Task: estimate the r²SCAN on r²SCAN+rVV10 geometries result for a surface Zr atom (bonded to 6 O, and to F of the adsorbate; 1.6 Å below the adsorbate-free surface's top heavy atom) beside reacted CF3COOH (split into C2F3O2 (on Zr) and H (on O)) on hydroxylated monoclinic ZrO2(-111) surface (4.5 bridging OH/nm²) (θ = 0.75 nm⁻²) (remark: other products may be lower).
Answer: Bader effective charge of zirconium in the ground state 2.63 e and Q_Bader of Zr (final state, incl. core-hole charge) 2.69 e

Task: estimate the r2SCAN result for interstitial O in HfZrO4 in Pc (polar orthorhombic phase, Hf and Zr in alternate (001) planes, charge 0, on the O site with 2 Zr at 2.04 to 2.16 Å and 1 Hf at 2.13 Å, atom: Zr with 8 O at 2.08 to 2.36 Å, 2.2 Å from the defect).
Answer: ground-state partial charge on zirconium from Bader analysis 2.66 e and Δq_Bader(Zr) relative to the pristine bulk -0.01 e